B2 NiMn (Pm3̄m), biaxial ε∥ = +1%, (001) plane by DFT (LDA) => mL (most magnetic element) 0.014 μ_B, elastic strain energy 0.059 meV per atom, mean in-plane stress (negative in compression) 0.588 GPa